DFT results

r2SCAN ΔSCF on r2SCAN+rVV10 geometries run on amorphous SiO2 with 4.1 OH per nm², surface O atom (bonded to Si, and to Ti of the adsorbate; 0.5 Å below the adsorbate-free surface's top heavy atom; one of 2 alike) beside the adsorbed product of the step O-H* + O-TiBr3* → (O)2TiBr2* + HBr (earlier: TiBr4 binds at O-H and loses Br as HBr), coverage 0.69 per nm² (remark: its lab check passed, but had no case like this; one small patch, and a learned potential made the glass; the surface is metastable, as it has a lower form; the product may have lower forms) finished: core-level O 1s binding energy (from the vacuum level of the adsorbate-free surface, calibrated to one measured line) = 537.35 eV, core-level O 1s binding-energy shift (relative to the substrate's own line) = -0.85 eV, initial-state part of the O 1s shift (relative to the substrate's own line) = -0.04 eV, final-state (screening) part of the O 1s shift (relative to the substrate's own line) = -0.81 eV
LAK on r2SCAN geometries run on InGaZnO4 (space group R3m) with 4% Sb substitution on the Zn sublattice (4.9×10²⁰ cm⁻³), layered Ga/Zn ordering, periodically repeated neutral impurities of Cs symmetry, r2SCAN lattice of the pure host crystal, spin-orbit coupling not included (remark: not checked against measurements) finished: Fermi level above the conduction band edge (undoped host with as many electrons in rigid bands) = 0.762 eV, density of states at the Fermi level (undoped host with as many electrons in rigid bands) = 1.2e+21 per eV per cm³
PBEsol on r2SCAN geometries run on amorphous TiSi with one added Ga atom, initially placed in the largest voids and relaxed, averaged over sites (remark: not checked against measurements; a learned potential made the glass) finished: solution energy (against bulk Ga) = 0.53 eV
HSE06 hybrid DFT run on GaAlSb2 [P-4m2, tetragonal], Mo on the Al site, ordered phase of the alloy finished: emission width at 300 K (electron capture at charge +1) = 0.23 eV
DD-PBE0 on HSE06 geometries run on wurtzite GaN [P63mc], Pd on Ga's site, charge -1, spin 1, about Cs symmetry, nucleus: Ga with 4 N at 1.90 to 1.96 Å, 3.24 Å from the atom with the most spin, mean of 2 alike (remark: the isotropic part lacks core polarization) finished: isotropic ⁶⁹Ga hyperfine coupling a = -16.5 MHz, axial ⁶⁹Ga hyperfine coupling b (A∥ = a + 2b) = 0.53 MHz
PBEsol on r2SCAN geometries run on Ni2Si [Pnma, orthorhombic], vacancy-assisted Ge migration, substitutional on the Ni site, paired with a Ni vacancy, b < a < c setting, chemical potentials limited by the elemental phases or spontaneous vacancy formation, competing compounds neglected (remark: the same calculation in r2SCAN missed its lab check; diffusion in real samples may be far faster) finished: activation energy of diffusion with equilibrium vacancies (Ni-rich) = 2.15 eV, activation energy of diffusion with equilibrium vacancies (Si-rich) = 1.21 eV
PBEsol ΔSCF on r2SCAN+rVV10 geometries run on bare wurtzite ZnO(10-10), surface O atom (bonded to 2 Zn, and to Mo of the adsorbate; 0.1 Å above the adsorbate-free surface's top heavy atom; one of 2 alike) beside reacted MoO2Cl2 (split into ClMoO2 (on O and Zn) and Cl (on Zn)), coverage 0.75 per nm² (remark: its lab check passed, but had no case like this; other products may be lower) finished: core-level O 1s binding energy (from the vacuum level of the adsorbate-free surface, calibrated to one measured line) = 535.49 eV, core-level O 1s binding-energy shift (relative to the substrate's own line) = -0.13 eV
PBEsol ΔSCF on r2SCAN+rVV10 geometries run on clean Au(111) surface, surface Au atom (bonded to 2 H and 9 Au; 0.2 Å above the adsorbate-free surface's top heavy atom) beside the adsorbed product of the step H2 → H* + H* (H2 dissociates at a bond to H), at a coverage of 0.86/nm² (remark: the real surface's full reconstruction is left out; the product may have lower forms) finished: core-level Au 4f7/2 binding energy (from the Fermi level, calibrated to one measured line) = 84.01 eV, core-level Au 4f7/2 binding-energy shift (relative to the substrate's own line) = 0.07 eV
HSEsol run on cubic In2O3, pair made of Mg on the In site and Hf on the In site, lowest-energy configuration for each charge state (remark: the supercell may bias an open shell's anisotropy; not checked against measurements) finished: lowest principal value of the elastic dipole (positive if it expands the crystal) (charge +1, Fermi level at the valence band top) = -7.3 eV, middle principal value of the elastic dipole (positive if it expands the crystal) (charge +1, Fermi level at the valence band top) = -5.4 eV, highest principal value of the elastic dipole (positive if it expands the crystal) (charge +1, Fermi level at the valence band top) = -2.4 eV
r2SCAN meta-GGA run on RhAl [Pm-3m], P trapped at a vacancy of Rh, P next to 8 Al and 6 Rh finished: Bader charge of P = -1.59 e, Bader volume of P = 19.7 Å³
PBE0-D3(BJ) run on gas-phase reaction TaF4(NMe2) → TaHF4 + MeN=CH2 (remark: not checked against measurements; the saddle lies below the separated products) finished: activation entropy at 298 K and 1 bar (one step) = 1 J/(mol K)
PBEsol (partly with r2SCAN force constants) + T-matrix and Boltzmann transport run on zinc-blende InP [F-43m], interstitial C, charge +2, no free-carrier scattering, 1e20 defects/cm³ (remark: the same calculation in r2SCAN missed its lab check on dopants that give free carriers; the defect's scattering is probably a little low; from a small supercell, whose images affect the defect strongly) finished: mean phonon-defect scattering rate (0.5 THz) = 0.74 ns⁻¹, mean phonon-defect scattering rate (1 THz) = 190 ns⁻¹, mean phonon-defect scattering rate (1.5 THz) = 61 ns⁻¹, mean phonon-defect scattering rate (2 THz) = 67 ns⁻¹, mean phonon-defect scattering rate (3 THz) = 49 ns⁻¹
r2SCAN on HSE06 geometries run on GaAs, pair made of S on the As site and a Ga-on-As antisite, charge +1, spin 1, about Cs symmetry, nucleus: Ga with 3 As at 2.43 to 2.47 Å and 1 Ga at 2.52 Å, 2.52 Å from the atom with the most spin, mean of 2 alike (remark: the ground state is unsure) finished: net spin on the atom (in its Voronoi cell) = 0.173 electrons
HISS run on interstitial O atom in the vicinity of the a-Al2O3/a-InGaZn4O7 interface, 4.4 Å from interface 1 in a-Al2O3, bonded to 3 Al for q = +2 and to 4 Al for q = -2 (remark: one site in one model; shallow levels aren't counted; includes a wider rearrangement of the stack; the defect moves or rebonds away from this site; its depth differs with its charge) finished: stable charge with the Fermi level at the VBM of amorphous InGaZn4O7 = 2 e, stable charge with the Fermi level at the CBM of amorphous InGaZn4O7 = -2 e
optB88-vdW on rev-vdW-DF2 geometries run on pristine (110) surface of rutile SnO2, ordered monolayer of the thiol C11H24S (R-SH → RS* + H*, R = undecyl, H* on a surface anion), 4.66 × 10¹⁴ molecules/cm², 2 per cell (remark: this kind of calculation missed its lab check; sensitive to the slab's thickness; such changes were mostly too negative; may be far off, as the layer closes the slab's gap) finished: change in work function on coating (the step in the vacuum level, with no band bending) = -2.57 eV
HSE06-D3(BJ)//r2SCAN+rVV10 with a ωB97M-V cluster correction run on (2×1) Ge(100) with Br on every dimer atom, one each, etch step (*Ge)2(*GeBr)GeBr + F(g) → (*Ge)2GeBrF + *GeBr• (F• breaking the Ge-Ge dimer bond), A = 1.28 nm² per surface cell (remark: not checked against measurements) finished: reaction energy (from the separated reactants to the product) = -2.73 eV